Simulation summary

Ga5La (space group I4/mmm, #139)
functional: r2SCAN meta-GGA
heat of formation: -0.47 eV per atom

Ni14PtV (space group P4/mmm, #123)
functional: r2SCAN meta-GGA
heat of formation: -0.03 eV per atom

Co2YZn4 (space group I4/mmm, #139)
functional: r2SCAN meta-GGA
heat of formation: -0.21 eV per atom

Li4O5Po (space group P-1, #2)
functional: r2SCAN meta-GGA
heat of formation: -1.67 eV per atom

digallium triselenide (Ga2Se3) (space group C2/m, #12)
functional: r2SCAN+rVV10
heat of formation: -0.60 eV per atom
observed: Ga2Se3 (phase not stated): formation enthalpy = -406 kJ/mol

Ce3NaSe4 (space group Pm-3m, #221)
functional: r2SCAN+rVV10
heat of formation: -2.04 eV per atom

Ce3LaSe4 (space group Cmmm, #65)
functional: r2SCAN+rVV10
heat of formation: -2.17 eV per atom

AuIn4Rh (space group P4/mmm, #123)
functional: r2SCAN meta-GGA
heat of formation: -0.38 eV per atom

Ga2S4Sn (space group Cccm, #66)
functional: r2SCAN meta-GGA
heat of formation: -0.69 eV per atom

LaSc2Se4 (space group Cmcm, #63)
functional: r2SCAN meta-GGA
heat of formation: -2.09 eV per atom

SiTaY (space group P4/nmm, #129)
functional: r2SCAN meta-GGA
heat of formation: -0.68 eV per atom

Li3NaSe6Th2 (space group C2/m, #12)
functional: r2SCAN meta-GGA
heat of formation: -1.70 eV per atom

La2Ir3PdSb4 (space group P-4m2)
functional: r2SCAN meta-GGA
heat of formation: -0.82 eV per atom

CuMnBr5 (space group C2/c)
functional: r2SCAN+U+rVV10
heat of formation: -0.63 eV per atom

KTiF4 (space group Pnma)
functional: r2SCAN+U
heat of formation: -3.55 eV per atom

CuNi9Sc2 (space group P4/mmm, #123)
functional: r2SCAN meta-GGA
heat of formation: -0.21 eV per atom